{"formula": "ZrPtS4", "case": "sheet, in-plane uniaxial ε = +1%, ⊥ shortest lattice translation", "xc": "SevenNet-0 (machine-learned potential)", "lowest optical-branch frequency at the BZ center (negative for an imaginary mode) [1/cm]": 37.23}
{"formula": "ScAu2CrO4", "sg": "P-3m1", "xc": "MACE-MPA-0 (machine-learned potential)", "lowest optical-branch frequency at the BZ center (negative for an imaginary mode) [1/cm]": 59.81}
{"formula": "zinc-blende HgTe", "case": "uniaxial [001] strain of +0.8%", "xc": "revPBE+D3(BJ)", "lowest optical-branch frequency at the BZ center (negative for an imaginary mode) [1/cm]": 114.6}
{"formula": "RhCuAl4", "sg": "P4/mmm, tetragonal", "xc": "SevenNet-l3i5 (machine-learned potential)", "lowest optical-branch frequency at the BZ center (negative for an imaginary mode) [1/cm]": -58.25}